First-principles data

At the BEEF-vdW level, the (111) surface of Ti6Sn2O (Fm-3m) (14.3 Å film) (remark: doubtful: it includes the strain energy of another functional's geometry) shows a surface energy of 1.64 J/m2.

At the PET-OMat-S (machine-learned potential) level, ordered Mg0.5Cd0.5S0.75Te0.25 (P3m1) shows a shear modulus (Hill average) of 15.59 GPa, a Young's modulus (Hill average) of 42.07 GPa, an elastic constant C11 of 66.75 GPa, an elastic constant C12 of 36.42 GPa, an elastic constant C13 of 35.16 GPa and an elastic constant C33 of 70.76 GPa.

According to r²SCAN, the neutral zinc vacancy (V_Zn) in Al1 Li1 O4 Zn2 (I-42m) (calculated in a cell of 40 atoms) has a mean outward shift of the defect site's first shell of neighbours of 0.184 Å and a largest shift of a host atom of 0.197 Å.

At the SCAN+rVV10 level, the (101) surface of Cu2 Pd1 Y3 (P4/mmm) (t_film = 9.8 Å) shows a work function of 3.58 eV.

According to HSE06+D3(BJ), phosphorus substituting for tellurium (P_Te) (3-fold site) in Bi3 S1 Te2 (P-3m1) (substituted fraction x = 1/16) has a theoretical gap between filled and empty levels of 0.000 eV.

According to r2SCAN+rVV10, the (100) surface of VNi5 (Cmmm) (3.5 Å film) has a theoretical band gap of 0.00 eV.

According to MACE-MPA-0 (machine-learned potential), the neutral yttrium vacancy (V_Y) in Al3 Pd2 Y1 (P6/mmm) (54-atom simulation cell, with respect to the elemental phases) has a formation energy of 4.09 eV.

According to HSE, a neutral O vacancy (site 2 of 4) in Mg6CdZnO8 (C2/m) (32-atom cell) has a mean outward shift of the defect site's first shell of neighbours of -0.025 Å and a largest shift of a host atom of 0.614 Å.